Simulation summary

1. In3N2P (Cmc2_1), point defect Ti_In (site 3 of 3), 1/12 substitution: GGA-PBEsol density of states within about 0.4 eV of the Fermi level 0.139 states/eV per atom, spin polarisation near the Fermi level 14.14 %, net spin moment of the cell 0.418 μB, largest spin moment on one atom 0.216 μB
2. Mg8Pd2Sn3 (Cmmm), neutral point defect V_Mg (7-fold site), supercell of 26 atoms: SCAN density of states within about 0.4 eV of the Fermi level 0.334 states/eV per atom
3. SrMgInAl2 (Imm2): r²SCAN+D3(BJ) density of states within about 0.4 eV of the Fermi level 0.243 states/eV per atom
4. Fe3Co3Ga2 (Pmmm), point defect Pt_Fe (next to 4 Fe and 4 Ga), x_Pt = 16.7%: r²SCAN-L density of states within about 0.4 eV of the Fermi level 0.499 states/eV per atom, spin polarisation near the Fermi level -21.35 %, net spin moment of the cell 21.28 μB, largest spin moment on one atom 2.847 μB
5. V3Ag2SbS6 (P-62m): HSEsol density of states within about 0.4 eV of the Fermi level 0.454 states/eV per atom
6. Tl2TcCl6 (Fm-3m), neutral point defect Tc_Tl, supercell of 36 atoms: GGA-PBEsol (remark: doubtful: the average over energy may be far from the value at the Fermi level itself, and can even change the other way) density of states within about 0.4 eV of the Fermi level 0.883 states/eV per atom
7. BaCuSn (P-6m2), Co substituting for Cu, 1 in 8: DFT-LDA density of states within about 0.4 eV of the Fermi level 0.766 states/eV per atom, spin polarisation near the Fermi level -5.93 %, net spin moment of the cell 2.003 μB, largest spin moment on one atom 1.166 μB
8. V15Ru (Pm-3m): DFT-LDA density of states within about 0.4 eV of the Fermi level 1.470 states/eV per atom
9. FePtPd2Ni4 (Pmmm): TM density of states within about 0.4 eV of the Fermi level 1.071 states/eV per atom, spin polarisation near the Fermi level -49.37 %, largest spin moment on one atom 3.041 μB
10. Mg7Au2In (I4/mmm): r²SCAN+D3(BJ) density of states within about 0.4 eV of the Fermi level 0.364 states/eV per atom
11. Sr2Ir2GaGe (P4mm): HSE density of states within about 0.4 eV of the Fermi level 0.390 states/eV per atom
12. Cr3GaC2 (P6_3/mmc): r²SCAN density of states within about 0.4 eV of the Fermi level 0.443 states/eV per atom, spin polarisation near the Fermi level 43.26 %, largest spin moment on one atom 1.884 μB
13. CeCo3B2 (P6/mmm): r²SCAN density of states within about 0.4 eV of the Fermi level 0.674 states/eV per atom
14. MnAl (Pm-3m), point defect Co_Mn, 1/16 substitution: GGA-PBEsol density of states within about 0.4 eV of the Fermi level 0.903 states/eV per atom, spin polarisation near the Fermi level -73.18 %, net spin moment of the cell 27.5 μB, largest spin moment on one atom 2.167 μB
15. Ba2SrCr2O8 (R3m), neutral point defect V_Cr (site 2 of 2), supercell of 26 atoms: v2-sregTM density of states within about 0.4 eV of the Fermi level 0.443 states/eV per atom, spin polarisation near the Fermi level 26.25 %, net spin moment of the cell 4.373 μB, largest spin moment on one atom 0.776 μB
16. NbMo2CrN4 (P3m1), vanadium substituting for Nb, 1/4 substitution: HSE density of states within about 0.4 eV of the Fermi level 0.380 states/eV per atom